Q: What does r²SCAN+rVV10 give for the ligand transfer F* + SiBr4 → Br* + SiFBr3, which hands Br to a top Ga atom (originally bonded to 3 F and 2 O) on fluorinated β-Ga$_2$O$_3$(010), θ(F) = 11.6 nm⁻² (A = 1.37 nm² per surface cell) (remark: not checked against measurements; the surface is metastable, as it has a lower form)?
A: The energy of the most stable bound configuration located relative to reactants at infinite separation is -1.96 eV and the reaction energy from the most strongly bound state found to the separated products is 0.82 eV.

Task: estimate the ωB97M-V//r²SCAN+rVV10 result for the ligand transfer F* + SiHCl(CH3)2 → Cl* + SiHF(CH3)2, which hands Cl to a top Hf atom (originally bonded to 6 F) on HfF$_4$ (100) surface (A = 1.52 nm² per surface cell) (remark: not checked against measurements).
Answer: energy of the most stable bound configuration located relative to reactants at infinite separation -1.43 eV and reaction energy from the most strongly bound state found to the separated products 1.27 eV

Task: estimate the rev-vdW-DF2//r²SCAN+rVV10 result for the ligand transfer F* + SiHCl(CH3)2 → Cl* + SiHF(CH3)2, which hands Cl to a top Sc atom (originally bonded to 5 F) on ScF3(100) at its fivefold site (1.62 nm² cell) (remark: not checked against measurements).
Answer: energy of the most stable bound configuration located relative to reactants at infinite separation -1.32 eV and reaction energy from the most strongly bound state found to the separated products 1.09 eV

Q: What does ωB97M-V//r²SCAN+rVV10 give for the ligand transfer F* + SiCl4 → Cl* + SiFCl3, which hands Cl to a top Al atom (originally bonded to 5 F) on α-AlF3(11-20) (1.39 nm² cell) (remark: not checked against measurements)?
A: The energy of the most stable bound configuration located relative to reactants at infinite separation is -1.22 eV and the reaction energy from the most strongly bound state found to the separated products is 0.94 eV.

Q: What does HSE06-D3(BJ)//r²SCAN+rVV10 give for the ligand transfer F* + SiCl2(CH3)2 → Cl* + SiFCl(CH3)2, which hands Cl to a top Mg atom (originally bonded to 5 F) on MgF$_2$ (110) surface (A = 1.58 nm² per surface cell) (remark: not checked against measurements)?
A: The energy of the most stable bound configuration located relative to reactants at infinite separation is -1.55 eV.

Q: What does ωB97M-V//r²SCAN+rVV10 give for the ligand transfer F* + SiHCl(CH3)2 → Cl* + SiHF(CH3)2, which hands Cl to a top Ga atom (originally bonded to 5 F) on amorphous GaF$_3$ (A = 1.39 nm² per surface cell) (remark: not checked against measurements; one site of one small amorphous model)?
A: The energy of the most stable bound configuration located relative to reactants at infinite separation is -1.42 eV and the reaction energy from the most strongly bound state found to the separated products is 0.64 eV.